Crystal, Symmetry, Functional, Result
Ru2ZrAl, P4/mmm, r2SCAN, enthalpy of formation -0.71 eV per atom
FrPbBi, Imm2, r²SCAN+rVV10, hole effective mass along the b axis 0.19 m0; hole eff. mass (c direction) 2.5 m0; mh* along a 8.9 m0
RbBe4(BO3)3, Pnma, r2SCAN, Vzz at the Rb nucleus 6.23 ×10²¹ V/m²; asymmetry parameter η of the Rb EFG tensor 0.13; magnitude of the Rb quadrupole coupling constant 20.1 MHz; highest-frequency Rb NQR line 10.1 MHz
Y3Co2Si3, Cmcm, r2SCAN, Vzz at the Co nucleus -5.04 ×10²¹ V/m²; asymmetry parameter η of the Co EFG tensor 0.95; magnitude of the Co quadrupole coupling constant 51.1 MHz; highest-frequency Co NQR line 9.89 MHz
NiPd2As2, Ibam, r2SCAN, absorption cross section per unit volume of a small sphere in water from 400 to 700 nm 14 μm²/μm³; absorption cross section per unit volume of a small sphere in water from 700 to 1350 nm 4.1 μm²/μm³
CsInTe2, C2/c, r²SCAN+rVV10, E(VB) − E(VB−1) 0.00 eV
BaZnS2, Pnma, HSE06, computed Eg 2.79 eV
Ca3Au, Pnma, r2SCAN, 5d-projected electron count per Au site in the occupied bands 9.9; normalized first moment of the occupied Au 5d projected density of states about EF -4.87 eV
BaSrCl2F2, P4mm, HSE06, computed Eg^dir 6.88 eV; computed band gap including spin-orbit coupling 6.84 eV
CsK2OCl, P4/mmm, r²SCAN + spin-orbit coupling, Eg (r2SCAN+SOC) 0.94 eV
K2Ca(CO3)2, R-3m, r2SCAN, bulk-to-shear modulus ratio 2.22; longitudinal sound velocity 5.69 km s⁻¹; transverse elastic wave velocity vt 3.02 km s⁻¹; average elastic wave velocity vm 3.38 km s⁻¹; Debye temp. 420 K; theoretical minimum κL 1.1 W/mK
Hf2CrNi, P4/mmm, r2SCAN, absorption cross section per unit volume of a small sphere in water from 400 to 700 nm 15 μm²/μm³; absorption cross section per unit volume of a small sphere in water from 700 to 1350 nm 5.5 μm²/μm³
Cu2Mg7O9, P-1, r2SCAN, elastic tensor component C44 103 GPa; elastic tensor component C55 118 GPa; elastic tensor component C66 104 GPa; elastic tensor component C14 21.5 GPa; elastic tensor component C15 -19.5 GPa; elastic tensor component C16 27.8 GPa
Sc3GeS2, P-3m1, r2SCAN, enthalpy of formation -1.71 eV per atom
PtAu2F8, P-1, r²SCAN+rVV10, average Bader volume per Pt atom 12.2 Å3; average Bader volume per Au atom 18.0 Å3; average Bader volume per F atom 12.9 Å3
Ca5Sn4, C2/m, r2SCAN, incompressibility 39 GPa
K2PdTe2, Immm, r²SCAN+rVV10, hole effective mass along the b axis 0.22 m0; mh* along a 1.5 m0; hole eff. mass (c direction) 15 m0
SrCaMg2Bi4, I4mm, r²SCAN+rVV10, distance between the nearest magnesium and bismuth atoms 2.96 Å; closest Bi–Bi contact distance 3.23 Å; distance between the nearest calcium and bismuth atoms 3.38 Å; distance between the nearest strontium and bismuth atoms 3.52 Å
Ti3MoPt, Cmcm, r2SCAN, 3d-projected electron count per Ti site in the occupied bands 2.9; normalized first moment of the occupied Ti 3d projected density of states about EF -1.56 eV; 4d-projected electron count per Mo site in the occupied bands 5.7; normalized first moment of the occupied Mo 4d projected density of states about EF -1.63 eV; 5d-projected electron count per Pt site in the occupied bands 8.8; normalized first moment of the occupied Pt 5d projected density of states about EF -4.51 eV
K2LiMoCl6, R-3m, r²SCAN+U+rVV10, me* 2.40 m0
PdRuTe4, P21/c, r2SCAN, distance between the nearest ruthenium and tellurium atoms 2.64 Å; distance between the nearest palladium and tellurium atoms 2.75 Å
FrZnCmSe3, Cmcm, r²SCAN+rVV10 shifted to the HSE06 gap, photon energy hν at the 1 per micron onset of direct absorption 3.13 eV; computed absorption onset energy minus bandgap 0.17 eV; photon energy hν at the 10 per micron onset of direct absorption 3.46 eV; direct contribution to the absorption coefficient at 589 nm 0.00 per μm; maximum theoretical PV efficiency for a 0.5-micrometer-thick absorber (direct absorption only) 3.5 %
Pu2O3, P-3m1, HSE06, computed Eg 2.17 eV
Na7Fe3O8, P-1, r2SCAN, T_ord (mean field) 890 K; paramagnetic Curie–Weiss temperature -837 K; total magnon bandwidth W_mag 108 meV; largest spin-wave velocity 31 km s⁻¹; spin-wave velocity along the slowest direction 5.6 km s⁻¹
La4MgPd, F-43m, r2SCAN, La-5d N(EF) per eV per La atom 1.15; La-4f N(EF) per eV per La atom 0.11; Pd-4d N(EF) per eV per Pd atom 0.17
Al4(P2S6)3, C2, r²SCAN+rVV10 shifted to the HSE06 gap, long-wavelength refractive index 2.46; high-frequency relative permittivity 6.06; refractive index n (λ = 589 nm) 2.58; long-wavelength refractive-index anisotropy 0.362; birefringence (λ = 589 nm) 0.428; Abbe's number 17
La2CuTiO6, P21/c, r2SCAN, enthalpy of formation -3.07 eV per atom
RhIrSi, F-43m, r2SCAN, real dielectric function ε1(633 nm) -10; imaginary dielectric function ε2(633 nm) 11
Sc6Ru5As, Immm, r2SCAN, 3d-projected electron count per Sc site in the occupied bands 1.8; normalized first moment of the occupied Sc 3d projected density of states about EF -2.12 eV; 4d-projected electron count per Ru site in the occupied bands 7.5; normalized first moment of the occupied Ru 4d projected density of states about EF -1.96 eV; 4s-projected electron count per As site in the occupied bands 1.6; normalized first moment of the occupied As 4s projected density of states about EF -11.86 eV
CaInSb, I4/mmm, r²SCAN+rVV10, wavelength of the dip in reflectivity 510 nm; R_min at the reflectivity dip 51 %
Zr2Ni2P3, C2/m, r2SCAN, elastic tensor component C44 112 GPa; elastic tensor component C55 98.9 GPa; elastic tensor component C66 74.4 GPa; elastic tensor component C15 -18.5 GPa; elastic tensor component C25 7.5 GPa; elastic tensor component C35 -38.1 GPa
NaTlCaCl4, Imma, r²SCAN+rVV10, effective mass of electrons along the crystallographic c axis 1.2 m0; electron effective mass along a 1.5 m0; conduction-band effective mass along b 3.9 m0